DFT results

When a substitutional hafnium impurity at the niobium site in TiNbRu4Al2 (#166) (1 in 4) is calculated with r2SCAN+SOC (remark: doubtful), the density of states within about 0.4 eV of the Fermi level is 0.534 states/eV per atom. When a (11-20)-oriented surface of SrPtAs (#194) (4.2 Å film) is calculated with LDA, the density of states within about 0.4 eV of the Fermi level is 0.571 states/eV per atom. We ran PBE on NbSiC2 (#160) and found that its density of states within about 0.4 eV of the Fermi level is 0.403 states/eV per atom. When a substitutional nitrogen impurity at the oxygen site in AuInO2 (#166) (25% N) is calculated with r2SCAN, the density of states within about 0.4 eV of the Fermi level is 0.458 states/eV per atom. When ZrTiGe2Si2 (#5) is calculated with PBEsol, the density of states within about 0.4 eV of the Fermi level is 0.347 states/eV per atom. We ran SCAN on Ti5Al2C3 (R-3m) and found that its density of states within about 0.4 eV of the Fermi level is 0.323 states/eV per atom. When the neutral tantalum vacancy in VTaC2 (#166) (28-atom cell) is calculated with PBE, the density of states within about 0.4 eV of the Fermi level is 0.387 states/eV per atom. When a substitutional tin impurity at the germanium site (next to 1 Ge, 4 Si and 5 W) in WGeSi (#38) (25% Sn) is calculated with PW91, the density of states within about 0.4 eV of the Fermi level is 0.225 states/eV per atom. We ran GFN1-xTB (tight binding) on a neutral W vacancy in NbWSe2S2 (P3m1) (24-atom cell) and found that its density of states within about 0.4 eV of the Fermi level is 0.823 states/eV per atom. When V4ON3 (#221) is calculated with LDA, the density of states within about 0.4 eV of the Fermi level is 0.843 states/eV per atom, the shear modulus (Hill average) is 131.3 GPa, the Young's modulus (Hill average) is 350.2 GPa, the energy of mixing from VO and VN in the Fm-3m structure is -9.828 meV/atom, the Poisson's ratio (Hill average) is 0.334 and the longitudinal speed of sound in a polycrystal is 8.990 km/s. When a substitutional zirconium impurity at the thorium site in ThCr2Si2 (#139) (1 in 5) is calculated with PBEsol, the density of states within about 0.4 eV of the Fermi level is 0.809 states/eV per atom, the net spin moment of the cell is 0.000 μB and the largest spin moment on one atom is 1.903 μB. When substitutional silver in hcp Co (under -1.2% of biaxial strain in the (0001) plane, 4.17% Ag) is calculated with PBEsol, the density of states within about 0.4 eV of the Fermi level is 0.992 states/eV per atom, the spin polarisation near the Fermi level is -48.35 %, the net spin moment of the cell is 35.9 μB and the largest spin moment on one atom is 1.575 μB.